| crystal | symmetry | theory | result |
|---|---|---|---|
| Pb4CdTeSe4 | I4/m, #87 | r2SCAN | lowest optical phonon frequency at Γ (imaginary shown as negative) 27.69 cm-1 |
| InAl5As3Sb3 | P3m1, #156 | r2SCAN | lowest optical phonon frequency at Γ (imaginary shown as negative) 34.70 cm-1; Tr(κ_L)/3 at 300 K 25.27 W m⁻¹ K⁻¹; κ_lat ⊥ c at 300 K 30.26 W m⁻¹ K⁻¹; direction-averaged lattice contribution to the thermal conductivity at 300 K with every element isotopically pure 25.68 W m⁻¹ K⁻¹ |